Within TASK, interstitial hydrogen near the interface of amorphous SiO2 on (-201) β-Ga2O3 (on the a-SiO2 side, 5.9 Å from interface 2, bonds: 1 O at charge +1, 1 Si at charge -1) (remark: one site in one model; a metastable level in HSE06; includes a wider rearrangement of the stack; not converged with the cell's size; the same calculation in HSE06 missed its lab check) is found to have an ε(0/-1) above the β-Ga2O3 valence band maximum of 1.12 eV.

Within hybrid DFT (HSE06), an O vacancy with 2 N in place of 2 O beside it near the interface of amorphous Al2O3 on β-Ga2O3(-201) (z = 1.1 Å into amorphous Al2O3, with z = 0 at interface 1) (remark: one site in one model; one charge is only metastable; the defect moves or rebonds away from this site; includes a wider rearrangement of the stack; this method missed its lab check) is found to have an ε(0/-1) above the β-Ga2O3 valence band maximum of 5.83 eV and an ε(0/-2) above the β-Ga2O3 valence band maximum of 5.24 eV.